Calculated properties

At the HSE level, YAgGe [P6₃mc, no. 186] shows a lowest optical phonon at the zone centre (negative if imaginary) of 89.28 cm⁻¹.

At the r²SCAN level, Sr₅Se₄Te [I4/m, no. 87] shows a lowest optical phonon at the zone centre (negative if imaginary) of 66.45 cm⁻¹, a mean lattice thermal conductivity at 300 K of 6.554 W/(m K), a lattice thermal conductivity across the c axis at 300 K of 6.352 W/(m K), a lattice thermal conductivity along the c axis at 300 K of 6.958 W/(m K) and a mean lattice thermal conductivity at 300 K with a single isotope of each element of 6.728 W/(m K).

At the r²SCAN level, Ga₆Si₅ [R-3c, no. 167] (on the lattice of Al6Si5) shows a lowest optical phonon at the zone centre (negative if imaginary) of 52.95 cm⁻¹.

At the r²SCAN level, Cd₃As₂O₈ [P-1, no. 2] (on the lattice of Cu3As2O8) shows a lowest optical phonon at the zone centre (negative if imaginary) of -51.72 cm⁻¹.

According to GGA-PBEsol, K₂HfF₄BrCl [Cm, no. 8] (at 3 GPa) has a lowest optical phonon at the zone centre (negative if imaginary) of 32.42 cm⁻¹, a mean electronic relative permittivity of 2.699 and a long-wavelength refractive index (mean over directions) of 1.643.

At the GGA-PBEsol level, NiAu3Al8 [Pm-3m] shows a lowest optical phonon at the zone centre (negative if imaginary) of 93.82 cm⁻¹.

According to r²SCAN, BaGeAs₂O₈ [C2/m, no. 12] has a lowest optical phonon at the zone centre (negative if imaginary) of 66.06 cm⁻¹.

At the GGA-PBEsol level, Re₃Si₄ [I4/mmm, no. 139] (at 8 GPa) shows a lowest optical phonon at the zone centre (negative if imaginary) of 77.83 cm⁻¹.